First-principles data

hexagonal GaN, Co_Ga, charge -1, spin 3/2, about C3v symmetry, nucleus: N with 3 Ga at 1.91 Å and 1 Co at 2.03 Å, 2.03 Å from the atom with the most spin, mean of 4 alike by HSE06 => ¹⁴N A-tensor eigenvalue of smallest magnitude 3.71 MHz, principal component of A(¹⁴N) with the second-largest magnitude 3.84 MHz, ¹⁴N HFC tensor principal value of greatest magnitude 6.26 MHz, core spin-polarisation contribution to the ¹⁴N Fermi contact term -0.77 MHz
β-Si3N4, C_N-H_i, charge -1, spin 1/2, on the N site with 3 Si at a mean 1.74 Å, about Cs symmetry, nucleus: N with 3 Si at 1.71 to 1.74 Å, 1.74 Å from the atom with the most spin, mean of 2 alike, the higher in isotropic coupling's size of 2 such by HSE06 (remark: this charge is never the stable one) => ¹⁴N A-tensor eigenvalue of smallest magnitude 41.7 MHz, principal component of A(¹⁴N) with the second-largest magnitude 42.0 MHz, ¹⁴N HFC tensor principal value of greatest magnitude 46.5 MHz, core spin-polarisation contribution to the ¹⁴N Fermi contact term -0.50 MHz
Si2N2O [Cmc21], vacancy of Si next to interstitial H, charge -2, spin 1/2, about C1 symmetry, nucleus: N with 2 Si at 1.62 to 1.63 Å, 3.09 Å from the atom with the most spin by HSE06 => ¹⁴N A-tensor eigenvalue of smallest magnitude 9.43 MHz, principal component of A(¹⁴N) with the second-largest magnitude 9.51 MHz, ¹⁴N HFC tensor principal value of greatest magnitude 15.7 MHz, core spin-polarisation contribution to the ¹⁴N Fermi contact term -1.79 MHz